First-principles data

B1 magnesium oxide, Mnᵢ diffusion, path: the lowest for long-range travel, charge +2 by hybrid DFT (HSE06) (remark: not checked against measurements) → migration barrier 0.63 eV